Relaxed structures from a DFT study of Zr on In's site next to a vacancy of In in In2O3 (Ia-3)

They can include metastable forms and reference structures, such as a clean host or a free molecule. Learned potentials proposed many of the starting structures, and made any amorphous part.

A periodic cell (In62O96Zr, charge -2), relaxed in HSE06:
159
Lattice="-10.1395 0 10.1395 -10.1395 0 -10.1395 0 -10.1395 -10.1395" pbc="T T T"
In -10.484 -10.103 -17.669
O -8.866 -9.012 -16.797
O -11.511 -9.073 -16.15
In -10.184 -7.569 -15.576
In -7.604 -9.774 -15.221
O -13.671 -8.951 -14.073
O -9.007 -8.552 -14.021
O -11.265 -6.664 -13.941
O -6.256 -9.023 -13.645
In -14.876 -10.138 -12.676
In -9.794 -10.124 -12.7
In -4.706 -10.127 -12.687
In -12.684 -7.609 -12.663
In -7.609 -7.6 -12.678
In -10.505 -5.09 -12.681
O -11.335 -9.038 -11.697
O -8.949 -6.184 -11.696
O -3.915 -8.581 -11.363
O -8.578 -8.95 -11.258
O -14.102 -8.582 -11.319
O -6.194 -6.658 -11.337
O -11.255 -3.511 -11.329
O -11.711 -6.272 -11.212
In -10.145 -7.607 -10.483
In -12.678 -9.798 -10.139
Zr -2.502 -9.774 -10.074
In -7.603 -5.433 -10.126
In -12.675 -4.726 -10.133
In -15.212 -7.604 -9.796
In -5.041 -7.608 -9.778
In -10.158 -2.543 -9.777
O -3.683 -6.162 -9.197
O -0.933 -8.858 -9.123
O -11.808 -1.254 -9.07
O -16.78 -8.94 -9.037
O -6.65 -8.943 -9.021
O -13.647 -6.264 -9.016
O -8.583 -3.883 -9.027
O -11.261 -8.576 -8.941
O -9.055 -6.649 -8.934
O -14.105 -3.51 -8.938
O -3.933 -9.27 -8.818
O -14.018 -9.02 -8.574
O -16.394 -6.177 -8.58
O -6.33 -6.192 -8.555
O -11.341 -3.975 -8.565
O -8.991 -1.14 -8.551
In -15.559 -10.136 -7.605
In -17.73 -7.59 -7.602
In -12.676 -7.606 -7.605
In -7.602 -7.611 -7.599
In -14.869 -5.072 -7.598
In -9.791 -5.078 -7.604
In -4.689 -5.12 -7.629
In -12.687 -2.553 -7.588
In -7.607 -2.54 -7.602
O -6.256 -3.943 -6.66
O -8.948 -9.031 -6.633
O -11.335 -6.186 -6.636
O -16.391 -3.947 -6.634
O -14.019 -1.12 -6.618
O -1.062 -6.009 -6.442
O -16.283 -8.568 -6.271
O -6.188 -8.604 -6.266
O -14.087 -6.633 -6.262
O -9.014 -3.521 -6.26
O -11.26 -1.646 -6.285
O -11.702 -8.94 -6.187
O -18.629 -6.26 -6.192
O -8.576 -6.272 -6.175
O -13.653 -3.886 -6.172
O -3.475 -3.806 -6.194
O -6.632 -1.191 -6.184
O -4.135 -6.447 -6.133
In -10.136 -7.607 -5.418
In -15.211 -2.529 -5.404
In -5.052 -2.544 -5.439
In -7.603 -9.805 -5.069
In -12.669 -5.413 -5.07
In -2.563 -5.45 -5.119
In -17.739 -4.723 -5.067
In -7.574 -4.727 -5.087
In -12.661 -0.326 -5.063
In -15.207 -7.599 -4.725
In -5.07 -7.587 -4.73
In -10.137 -2.542 -4.729
O -13.636 -8.935 -3.98
O -11.702 -3.887 -3.954
O -8.565 -1.188 -3.963
O -9.035 -8.58 -3.878
O -11.245 -6.634 -3.884
O -16.757 -6.255 -3.943
O -6.664 -6.256 -3.928
O -1.587 -3.885 -3.943
O -16.33 -3.499 -3.867
O -6.172 -3.497 -3.88
O -14.09 -1.566 -3.872
O -3.956 -1.558 -3.872
O -6.279 -9.022 -3.503
O -14.009 -6.176 -3.505
O -19.092 -3.963 -3.495
O -8.936 -3.951 -3.507
O -11.321 -1.143 -3.488
O -3.877 -6.19 -3.416
In -12.67 -7.591 -2.552
In -7.609 -7.603 -2.536
In -15.554 -5.077 -2.513
In -10.474 -5.067 -2.533
In -5.414 -5.07 -2.528
In -17.757 -2.541 -2.525
In -12.675 -2.536 -2.535
In -7.592 -2.528 -2.547
In -2.533 -2.547 -2.545
O -11.395 -9.054 -1.601
O -8.938 -6.181 -1.566
O -14.023 -3.934 -1.588
O -16.419 -1.113 -1.562
O -6.231 -1.111 -1.567
O -3.883 -3.929 -1.547
O -6.196 -6.636 -1.182
O -11.256 -3.509 -1.203
O -19.183 -1.565 -1.183
O -9.008 -1.566 -1.202
O -8.584 -8.949 -1.137
O -11.677 -6.278 -1.125
O -16.784 -3.879 -1.106
O -6.635 -3.868 -1.117
O -13.65 -1.187 -1.119
O -3.434 -1.169 -1.109
In -10.125 -7.599 -0.328
In -15.215 -2.529 -0.34
In -5.056 -2.519 -0.341
In -7.607 -5.405 0.005
In -12.692 -4.74 0.002
In -17.782 -0.34 0.017
In -7.598 -0.34 -0.002
In -10.138 -2.539 0.334
O -8.57 -3.87 1.12
O -11.695 -1.184 1.106
O -9.02 -6.619 1.195
O -14.09 -3.434 1.193
O -6.196 -1.58 1.188
O -16.355 -1.55 1.189
O -11.328 -3.938 1.537
O -8.944 -1.111 1.558
In -12.669 -2.53 2.525
In -7.603 -2.533 2.535
In -10.48 -0.001 2.53
In -5.4 -0.003 2.53
In -9.808 -5.062 2.557
O -14.008 -1.078 3.5
O -8.997 -3.474 3.886
O -11.243 -1.557 3.87
O -6.637 -1.201 3.955
In -12.673 -0.345 5.06
In -10.156 -2.562 5.412
O -8.579 -1.2 6.192
O -11.333 -1.122 6.623
In -9.808 -0.001 7.599

A periodic cell (In62O96Zr, charge -2), relaxed in DD-r2SCAN (23.2% exact exchange):
159
Lattice="-10.079 0 10.079 -10.079 0 -10.079 0 -10.079 -10.079" pbc="T T T"
In -10.421 -10.046 -17.561
O -8.811 -8.963 -16.7
O -11.443 -9.017 -16.049
In -10.122 -7.521 -15.486
In -7.558 -9.716 -15.132
O -13.591 -8.898 -13.991
O -8.956 -8.5 -13.938
O -11.193 -6.626 -13.857
O -6.221 -8.971 -13.564
In -9.737 -10.063 -12.627
In -4.68 -10.065 -12.612
In -12.607 -7.566 -12.589
In -7.565 -7.554 -12.604
In -10.443 -5.061 -12.605
O -11.27 -8.988 -11.628
O -8.895 -6.143 -11.626
O -14.021 -8.531 -11.254
O -3.899 -8.527 -11.298
O -6.156 -6.62 -11.27
O -11.187 -3.49 -11.263
O -8.527 -8.894 -11.19
O -11.642 -6.239 -11.143
In -10.085 -7.563 -10.42
In -12.604 -9.741 -10.079
In -7.559 -5.4 -10.066
In -12.601 -4.699 -10.074
Zr -2.486 -9.711 -10.013
In -15.121 -7.558 -9.739
In -5.015 -7.564 -9.717
In -10.097 -2.529 -9.719
O -0.921 -8.798 -9.062
O -3.659 -6.127 -9.149
O -16.679 -8.885 -8.987
O -6.616 -8.888 -8.968
O -13.566 -6.228 -8.965
O -8.532 -3.858 -8.976
O -11.733 -1.249 -9.013
O -11.192 -8.524 -8.886
O -9.004 -6.61 -8.878
O -14.025 -3.489 -8.883
O -3.914 -9.211 -8.756
O -13.932 -8.969 -8.523
O -6.294 -6.15 -8.502
O -16.298 -6.137 -8.53
O -11.277 -3.954 -8.514
O -8.934 -1.132 -8.499
In -15.465 -10.076 -7.561
In -12.601 -7.561 -7.56
In -7.558 -7.565 -7.551
In -17.625 -7.546 -7.559
In -4.659 -5.086 -7.587
In -14.782 -5.042 -7.553
In -9.734 -5.046 -7.558
In -7.561 -2.525 -7.558
In -12.613 -2.539 -7.542
O -8.894 -8.98 -6.593
O -11.27 -6.147 -6.597
O -16.297 -3.927 -6.594
O -6.219 -3.921 -6.622
O -13.936 -1.114 -6.578
O -1.06 -5.968 -6.406
O -6.153 -8.553 -6.227
O -16.183 -8.516 -6.237
O -14.005 -6.594 -6.227
O -18.519 -6.226 -6.154
O -3.453 -3.782 -6.152
O -8.962 -3.499 -6.225
O -11.192 -1.637 -6.248
O -11.634 -8.885 -6.148
O -4.117 -6.41 -6.1
O -8.526 -6.236 -6.134
O -13.573 -3.861 -6.132
O -6.591 -1.185 -6.145
In -10.077 -7.562 -5.385
In -15.122 -2.516 -5.369
In -5.021 -2.528 -5.407
In -2.552 -5.419 -5.087
In -7.527 -4.7 -5.058
In -7.561 -9.748 -5.037
In -12.593 -5.38 -5.04
In -17.635 -4.696 -5.037
In -12.589 -0.325 -5.033
In -15.117 -7.553 -4.698
In -5.041 -7.546 -4.702
In -10.075 -2.526 -4.702
O -13.555 -8.878 -3.958
O -8.985 -8.528 -3.853
O -11.176 -6.593 -3.859
O -16.659 -6.22 -3.922
O -6.623 -6.221 -3.908
O -11.632 -3.861 -3.934
O -1.579 -3.862 -3.922
O -6.131 -3.476 -3.856
O -8.513 -1.183 -3.944
O -16.231 -3.479 -3.84
O -14.011 -1.559 -3.846
O -3.936 -1.548 -3.848
O -6.245 -8.973 -3.48
O -13.925 -6.134 -3.485
O -18.977 -3.942 -3.473
O -8.878 -3.93 -3.487
O -11.257 -1.133 -3.468
O -3.85 -6.152 -3.398
In -7.563 -7.558 -2.521
In -12.596 -7.542 -2.537
In -15.461 -5.047 -2.496
In -10.41 -5.035 -2.521
In -5.38 -5.039 -2.515
In -17.653 -2.526 -2.509
In -12.6 -2.52 -2.52
In -7.546 -2.511 -2.533
In -2.52 -2.533 -2.531
In -14.79 0 -2.519
O -11.325 -8.996 -1.595
O -8.881 -6.14 -1.559
O -13.937 -3.912 -1.578
O -16.325 -1.104 -1.552
O -6.198 -1.1 -1.558
O -3.859 -3.909 -1.539
O -6.154 -6.595 -1.178
O -11.184 -3.486 -1.199
O -19.073 -1.556 -1.178
O -8.958 -1.555 -1.199
O -8.532 -8.893 -1.128
O -11.607 -6.239 -1.118
O -16.685 -3.854 -1.096
O -6.595 -3.841 -1.109
O -13.569 -1.183 -1.109
O -3.417 -1.165 -1.102
In -10.064 -7.55 -0.328
In -15.125 -2.515 -0.337
In -5.026 -2.503 -0.338
In -7.56 -5.371 0.004
In -12.612 -4.71 0.001
In -17.677 -0.337 0.017
In -7.554 -0.336 -0.003
In -10.076 -2.521 0.329
O -8.517 -3.843 1.108
O -11.625 -1.178 1.097
O -8.966 -6.578 1.187
O -14.007 -3.413 1.189
O -6.157 -1.569 1.184
O -16.254 -1.541 1.183
O -11.26 -3.915 1.526
O -8.889 -1.101 1.548
In -9.749 -5.032 2.538
In -12.591 -2.515 2.511
In -7.559 -2.518 2.52
In -10.418 0 2.514
In -5.372 -0.003 2.519
O -13.92 -1.069 3.478
O -11.172 -1.547 3.845
O -8.947 -3.455 3.859
O -6.601 -1.197 3.936
In -12.598 -0.341 5.031
In -10.097 -2.549 5.379
O -8.53 -1.196 6.152
O -11.269 -1.113 6.584
In -9.75 -0.002 7.553
